Task: estimate the PBEsol result for a neutral vacant Si site (5-fold site) in CuPt<sub>4</sub>La<sub>2</sub>Si<sub>3</sub> (C222) (relative to the pure elements, supercell of 40 atoms).
Answer: ΔE<sub>f</sub> 2.72 eV

Q: What does r²SCAN+SOC give for the CuAg<sub>3</sub> (1 0 0) surface (P4/nmm) (5.7 Å thin film) (remark: doubtful: it includes the strain energy of another functional's geometry)?
A: The surface energy is 1.17 J/m².

Task: estimate the PBEsol result for ordered Ta<sub>0.5</sub>Nb<sub>1.5</sub>Ru (Amm2).
Answer: volume per atom 16.2 Å³ per atom

Task: estimate the PBEsol result for the PtGeTe (0 1 0) surface (Pca2<sub>1</sub>) (12.6 Å thin film) (remark: doubtful).
Answer: work function 4.87 eV

Task: estimate the HSE06 result for Ir replacing Pt in PtLaMg (P4/nmm) (sublattice concentration 1/8) (remark: doubtful: it includes the strain energy of another functional's geometry).
Answer: substitutional energy 0.78 eV

Task: estimate the HSE06 result for a neutral vacant O site (site 2 of 3) in Ti<sub>3</sub>GeO<sub>8</sub> (Cmmm) (24-atom host supercell).
Answer: theoretical largest spacing between adjacent energy levels near the Fermi level 3.051 eV and theoretical gap between the highest occupied and lowest unoccupied levels 0.184 eV

Task: estimate the HSE06 result for ordered CsK<sub>0.5</sub>Rb<sub>0.5</sub>TeSe<sub>2</sub> (Cm).
Answer: mass per unit volume 4.203 g/cm³, average nearest-neighbor distance 2.973 angstrom, unit cell dimension a 11.23 angstrom, b-axis lattice constant 8.192 angstrom, cell length c 8.254 angstrom and β angle of the conventional unit cell 90.17 deg

Task: estimate the LDA result for the FePdTe<sub>2</sub> (10-10) surface (P-3m1) (10.3 Å thin film).
Answer: work function 4.88 eV

Task: estimate the HSE06 result for Mg5ZnO6 (P-4m2).
Answer: unit cell dimension a 5.583 angstrom, cell length c 5.574 angstrom, mass per unit volume 2.704 g/cm³, average nearest-neighbor distance 1.969 angstrom and shortest interatomic distance 1.966 angstrom

Task: estimate the PBEsol result for the (100) surface of Mg3Ge2 (P43212) (8.0 Å film).
Answer: DOS within ~0.2 eV of E<sub>F</sub> 0.234 states/eV per atom

Q: What does r²SCAN+rVV10 give for Ta replacing Ni in wolframite-type nickel molybdate (sublattice concentration 1/4) (remark: not the ground state; doubtful: the run may have ended in a false, metastable or unconverged electronic or spin state)?
A: The cell spin magnetic moment is 5 Bohr magnetons.

Q: What does vdW-DF2 give for Hg substituting for In (next to 4 As) in In5NAs4 (I-4) (1 in 20)?
A: The substitutional energy is 1.57 eV.